First-principles data

AsS$_{2}$Sb$_{2}$ (#12), hole-type charge carriers
functional: HSE06 + SOC
S (300 K, doping 1e+18 cm⁻³): 346 μV/K
S (300 K, doping 1e+19 cm⁻³): 162 μV/K
S (300 K, doping 1e+20 cm⁻³): 51 μV/K

Y3GaS6 (Cmc21), holes
functional: HSE06 + SOC
S (300 K, doping 1e+18 cm⁻³): 552 μV/K
S (300 K, doping 1e+19 cm⁻³): 356 μV/K
S (300 K, doping 1e+20 cm⁻³): 176 μV/K
S (300 K, doping 1e+21 cm⁻³): 81 μV/K

AlCaN$_{3}$Si (#4), conduction-band electrons
functional: r2SCAN + SOC
S (300 K, doping 1e+18 cm⁻³): -525 μV/K
S (300 K, doping 1e+19 cm⁻³): -328 μV/K
S (300 K, doping 1e+20 cm⁻³): -146 μV/K
S (300 K, doping 1e+21 cm⁻³): -35 μV/K

yttrium zinc nitride YZn$_{3}$N$_{3}$ (#194), hole-type charge carriers
functional: r2SCAN + SOC
remark: The undoped crystal's own electrons and holes change the coefficient by 10 μV/K or more up to 10¹⁸ per cm³ at 900 K, and the second set's often at heavier doping and lower temperature too. Those values hang on the gap, and on giving electrons and holes the same relaxation time. r2SCAN usually makes a gap too narrow. HSE06 gives these bands a gap of 1.84 eV
S (300 K, doping 1e+18 cm⁻³): 550 μV/K
S (300 K, doping 1e+19 cm⁻³): 356 μV/K
S (300 K, doping 1e+20 cm⁻³): 184 μV/K
S (300 K, doping 1e+21 cm⁻³): 41 μV/K

CsBaPS4 (Pnma), electrons
functional: HSE06 + SOC
S (300 K, doping 1e+18 cm⁻³): -436 μV/K
S (300 K, doping 1e+19 cm⁻³): -244 μV/K
S (300 K, doping 1e+20 cm⁻³): -90 μV/K
S (300 K, doping 1e+21 cm⁻³): -21 μV/K

Li2Nb4O11 (C2/c), electrons
functional: r2SCAN + SOC
S (300 K, doping 1e+18 cm⁻³): -641 μV/K
S (300 K, doping 1e+19 cm⁻³): -443 μV/K
S (300 K, doping 1e+20 cm⁻³): -249 μV/K
S (300 K, doping 1e+21 cm⁻³): -70 μV/K

OSrTeZn (#186), conduction-band electrons
functional: r2SCAN + SOC
S (300 K, doping 1e+18 cm⁻³): -304 μV/K
S (300 K, doping 1e+19 cm⁻³): -128 μV/K
S (300 K, doping 1e+20 cm⁻³): -48 μV/K
S (300 K, doping 1e+21 cm⁻³): -59 μV/K

Cs2NaYCl6 (Fm-3m), holes
functional: HSE06 + SOC
S (300 K, doping 1e+18 cm⁻³): 731 μV/K
S (300 K, doping 1e+19 cm⁻³): 533 μV/K
S (300 K, doping 1e+20 cm⁻³): 336 μV/K
S (300 K, doping 1e+21 cm⁻³): 145 μV/K

ordered Cd$_{0.5}$Zn$_{0.5}$O (#33), conduction-band electrons
functional: r2SCAN + SOC
remark: The undoped crystal's own electrons and holes change the coefficient by 10 μV/K or more up to 10¹⁸ per cm³ at 600 K and up to 10¹⁸ at 900 K, and the second set's often at heavier doping and lower temperature too. Those values hang on the gap, and on giving electrons and holes the same relaxation time. r2SCAN usually makes a gap too narrow. HSE06 gives these bands a gap of 1.59 eV
S (300 K, doping 1e+18 cm⁻³): -222 μV/K
S (300 K, doping 1e+19 cm⁻³): -80 μV/K
S (300 K, doping 1e+20 cm⁻³): -26 μV/K

monoclinic Cu$_{2}$S$_{3}$Si, conduction-band electrons
functional: r2SCAN + SOC
S (300 K, doping 1e+18 cm⁻³): -352 μV/K
S (300 K, doping 1e+19 cm⁻³): -177 μV/K
S (300 K, doping 1e+20 cm⁻³): -113 μV/K
S (300 K, doping 1e+21 cm⁻³): -73 μV/K

H$_{6}$Na$_{2}$O$_{6}$Pt (#147), hole-type charge carriers
functional: r2SCAN + SOC
remark: The holes are so heavy that they may hop rather than move in bands, which the calculation assumes
S (300 K, doping 1e+18 cm⁻³): 808 μV/K
S (300 K, doping 1e+19 cm⁻³): 609 μV/K
S (300 K, doping 1e+20 cm⁻³): 411 μV/K
S (300 K, doping 1e+21 cm⁻³): 213 μV/K

strontium hafnium tin oxide Sr$_{2}$HfSnO$_{6}$ (#14), hole-type charge carriers
functional: HSE06 + SOC
S (300 K, doping 1e+18 cm⁻³): 752 μV/K
S (300 K, doping 1e+19 cm⁻³): 554 μV/K
S (300 K, doping 1e+20 cm⁻³): 356 μV/K
S (300 K, doping 1e+21 cm⁻³): 167 μV/K

CdIn4As4Se (R3m), electrons
functional: HSE06 + SOC
S (300 K, doping 1e+18 cm⁻³): -109 μV/K
S (300 K, doping 1e+19 cm⁻³): -36 μV/K

β′-MoO3 (P21/c), electrons
functional: HSE06 + SOC
S (300 K, doping 1e+18 cm⁻³): -560 μV/K
S (300 K, doping 1e+19 cm⁻³): -365 μV/K
S (300 K, doping 1e+20 cm⁻³): -186 μV/K
S (300 K, doping 1e+21 cm⁻³): -38 μV/K

barium aluminum phosphide BaAl$_{2}$P$_{2}$ (#14), conduction-band electrons
functional: HSE06 + SOC
S (300 K, doping 1e+18 cm⁻³): -541 μV/K
S (300 K, doping 1e+19 cm⁻³): -346 μV/K
S (300 K, doping 1e+20 cm⁻³): -169 μV/K
S (300 K, doping 1e+21 cm⁻³): -61 μV/K

Ag$_{2}$GeMgS$_{4}$ (#31), conduction-band electrons
functional: r2SCAN + SOC
S (300 K, doping 1e+18 cm⁻³): -313 μV/K
S (300 K, doping 1e+19 cm⁻³): -137 μV/K
S (300 K, doping 1e+20 cm⁻³): -38 μV/K

barium lanthanum tantalum oxide Ba$_{2}$LaTaO$_{6}$ (#12), conduction-band electrons
functional: HSE06 + SOC
S (300 K, doping 1e+18 cm⁻³): -578 μV/K
S (300 K, doping 1e+19 cm⁻³): -380 μV/K
S (300 K, doping 1e+20 cm⁻³): -190 μV/K
S (300 K, doping 1e+21 cm⁻³): -66 μV/K

glaserite-type ErK$_{3}$O$_{8}$V$_{2}$ (#164), hole-type charge carriers
functional: r2SCAN + SOC
S (300 K, doping 1e+18 cm⁻³): 762 μV/K
S (300 K, doping 1e+19 cm⁻³): 564 μV/K
S (300 K, doping 1e+20 cm⁻³): 366 μV/K
S (300 K, doping 1e+21 cm⁻³): 173 μV/K

BCsNa$_{2}$O$_{3}$ (#59), conduction-band electrons
functional: HSE06 + SOC
S (300 K, doping 1e+18 cm⁻³): -385 μV/K
S (300 K, doping 1e+19 cm⁻³): -196 μV/K
S (300 K, doping 1e+20 cm⁻³): -60 μV/K

K2S (Fm-3m), electrons
functional: HSE06 + SOC
S (300 K, doping 1e+18 cm⁻³): -366 μV/K
S (300 K, doping 1e+19 cm⁻³): -180 μV/K
S (300 K, doping 1e+20 cm⁻³): -52 μV/K

potassium vanadium oxide KV$_{3}$O$_{8}$ (#11), hole-type charge carriers
functional: r2SCAN + SOC
remark: The holes are so heavy that they may hop rather than move in bands, which the calculation assumes
S (300 K, doping 1e+18 cm⁻³): 741 μV/K
S (300 K, doping 1e+19 cm⁻³): 543 μV/K
S (300 K, doping 1e+20 cm⁻³): 346 μV/K
S (300 K, doping 1e+21 cm⁻³): 158 μV/K

silver gallium telluride AgGa$_{5}$Te$_{8}$ (#5), conduction-band electrons
functional: HSE06 + SOC
S (300 K, doping 1e+18 cm⁻³): -266 μV/K
S (300 K, doping 1e+19 cm⁻³): -117 μV/K
S (300 K, doping 1e+20 cm⁻³): -51 μV/K

ordered Mg$_{0.25}$Zn$_{0.75}$Te (#121), conduction-band electrons
functional: r2SCAN + SOC
S (300 K, doping 1e+18 cm⁻³): -248 μV/K
S (300 K, doping 1e+19 cm⁻³): -93 μV/K
S (300 K, doping 1e+20 cm⁻³): -57 μV/K

S$_{4}$Te$_{3}$Y$_{4}$ (#12), hole-type charge carriers
functional: r2SCAN + SOC
S (300 K, doping 1e+18 cm⁻³): 608 μV/K
S (300 K, doping 1e+19 cm⁻³): 411 μV/K
S (300 K, doping 1e+20 cm⁻³): 222 μV/K
S (300 K, doping 1e+21 cm⁻³): 73 μV/K